First-principles data

Compound & Space group & System & Method & Result \\
\hline
BaPt$_{3}$Ag$_{2}$ & P6/mmm, hexagonal & - & MACE-MPA-0 (machine-learned potential) & lowest q = 0 optical phonon frequency ν$_{opt}$ (minus sign if imaginary) 55.50 1/cm \\
VRhGe & F-43m & - & DFT (LDA) & lowest q = 0 optical phonon frequency ν$_{opt}$ (minus sign if imaginary) 221.5 1/cm \\
ordered AlAs$_{0.4}$Sb$_{0.6}$ & R-3m, rhombohedral & - & DFT (r2SCAN) & lowest q = 0 optical phonon frequency ν$_{opt}$ (minus sign if imaginary) 46.07 1/cm \\
pyrite-type magnesium peroxide & - & uniaxial strain ∥ [001]: +3% & hybrid DFT (HSE06) & lowest q = 0 optical phonon frequency ν$_{opt}$ (minus sign if imaginary) 220.8 1/cm \\
AlBNP & Pmm2, orthorhombic & -2% biaxial strain parallel to (010) & DFT-PBEsol & lowest q = 0 optical phonon frequency ν$_{opt}$ (minus sign if imaginary) 271.0 1/cm \\
Zr$_{4}$Zn$_{3}$In & P4/mmm, tetragonal & - & SevenNet-0 (machine-learned potential) & lowest q = 0 optical phonon frequency ν$_{opt}$ (minus sign if imaginary) 81.58 1/cm \\
ordered TiPtSn$_{0.25}$Si$_{0.75}$ & I-42m, tetragonal & - & DFT-PBEsol & lowest q = 0 optical phonon frequency ν$_{opt}$ (minus sign if imaginary) 105.8 1/cm \\
Ga1 Na1 Te2 & I4/mcm, tetragonal & - & hybrid DFT (HSE06) & lowest q = 0 optical phonon frequency ν$_{opt}$ (minus sign if imaginary) 52.78 1/cm \\
Li$_{4}$NI & P4/nmm, tetragonal & - & PBEsol+D3(BJ) & lowest q = 0 optical phonon frequency ν$_{opt}$ (minus sign if imaginary) -267.2 1/cm \\
YPd4Ag & F-43m & - & DFT-PBEsol & lowest q = 0 optical phonon frequency ν$_{opt}$ (minus sign if imaginary) 59.70 1/cm; λ 0.383; 300 K electron mean free path 5.477 nm \\
CuAgIn4 & P4/mmm & on the lattice of AuAgIn4 & SevenNet-l3i5 (machine-learned potential) & lowest q = 0 optical phonon frequency ν$_{opt}$ (minus sign if imaginary) 45.39 1/cm \\
Sc$_{3}$Sb$_{2}$Te & P-3m1, trigonal & - & SevenNet-0 (machine-learned potential) & lowest q = 0 optical phonon frequency ν$_{opt}$ (minus sign if imaginary) 65.17 1/cm \\
La$_{2}$GaSi$_{2}$ & Immm, orthorhombic & - & DFT-PBEsol & lowest q = 0 optical phonon frequency ν$_{opt}$ (minus sign if imaginary) 85.19 1/cm; λ 0.817; 300 K electron mean free path 3.250 nm \\
ordered Ga$_{0.25}$Al$_{0.75}$P$_{0.25}$As$_{0.75}$ & Amm2, orthorhombic & +3% biaxial strain parallel to (001) & DFT-PBEsol & lowest q = 0 optical phonon frequency ν$_{opt}$ (minus sign if imaginary) 69.59 1/cm; lattice thermal conductivity (κ$_{xx}$ + κ$_{yy}$ + κ$_{zz}$)/3 at 300 K 32.67 W/(m·K); isotopically pure lattice thermal conductivity κ$_{pure}$ at 300 K, averaged over x, y and z 33.10 W/(m·K) \\
Zn$_{2}$GaPN$_{4}$ & I-4, tetragonal & +3% biaxial strain in (001), no Poisson relaxation & DFT-PBEsol & lowest q = 0 optical phonon frequency ν$_{opt}$ (minus sign if imaginary) 161.3 1/cm \\
PbZnSeTe & Cc & on the lattice of CdZnSeTe & DFT-PBEsol & lowest q = 0 optical phonon frequency ν$_{opt}$ (minus sign if imaginary) 12.78 1/cm \\
NiCuZnAl & P4mm & - & PET-OMat-S (machine-learned potential) & lowest q = 0 optical phonon frequency ν$_{opt}$ (minus sign if imaginary) 149.1 1/cm \\
ordered Mg$_{0.25}$Zn$_{0.75}$GeAs$_{2}$ & P1, triclinic & with the lattice vectors of MgZn$_{3}$Si$_{4}$As$_{8}$ & DFT-PBEsol & lowest q = 0 optical phonon frequency ν$_{opt}$ (minus sign if imaginary) 42.60 1/cm \\
Ti3Mo2Pt & P4/mmm & at 4 GPa & hybrid DFT (HSE06) & lowest q = 0 optical phonon frequency ν$_{opt}$ (minus sign if imaginary) 60.48 1/cm \\
Cs2Ag2TiTe4 & C222 & - & DFT (r2SCAN) & lowest q = 0 optical phonon frequency ν$_{opt}$ (minus sign if imaginary) 31.20 1/cm; mean electronic dielectric constant ε$_{∞}$ 5.792; isotropically averaged refractive index n(λ → ∞) 2.407 \\
TaWMoRh & P4mm & - & DFT-PBEsol & lowest q = 0 optical phonon frequency ν$_{opt}$ (minus sign if imaginary) 106.7 1/cm \\
InGeTe$_{2}$ & R-3m, rhombohedral & - & PET-OMat-S (machine-learned potential) & lowest q = 0 optical phonon frequency ν$_{opt}$ (minus sign if imaginary) 52.03 1/cm \\
ordered MgS$_{0.25}$Se$_{0.5}$Te$_{0.25}$ & Pmm2, orthorhombic & - & DFT-PBEsol & lowest q = 0 optical phonon frequency ν$_{opt}$ (minus sign if imaginary) 46.74 1/cm; mean electronic dielectric constant ε$_{∞}$ 4.910; isotropically averaged refractive index n(λ → ∞) 2.216 \\
Ga$_{2}$AlP$_{2}$As & P-3m1, trigonal & - & HSE03 & lowest q = 0 optical phonon frequency ν$_{opt}$ (minus sign if imaginary) 65.65 1/cm \\